We ran HSE06 on MgTlInZnF6 [F-43m] and found that its excess enthalpy over a mechanical mixture of Fm-3m MgTl2ZnF6 and Fm-3m MgIn2ZnF6 is -0.079 meV/atom.